tetragonal MnRu<sub>2</sub>Sb (P4/mmm) / r2SCAN meta-GGA / net spin moment 0.99 μ_B/atom